near-interfacial V_O defect with one Se atom added, a-SiO2 on a-InGaZnO4, model #2, in the amorphous InGaZnO4, 1.2 Å away from interface 1 by r2SCAN meta-GGA (remark: one site in one model; a metastable level in HSE06; the glass itself may hold the carrier; includes a wider rearrangement of the stack; the same calculation in HSE06 missed its lab check) -> transition level above valence band of amorphous InGaZnO4 (+1/0) 0.41 eV
missing O atom with 2 F atoms added, near the boundary of amorphous Al2O3 on amorphous InGaZnO4, in the amorphous InGaZnO4, 0.7 Å away from interface 2 by TASK (remark: one site in one model; a metastable level in HSE06; the same calculation in HSE06 missed its lab check) -> transition level above valence band of amorphous InGaZnO4 (+2/+1) 0.11 eV, transition level above valence band of amorphous InGaZnO4 (+1/0) 0.40 eV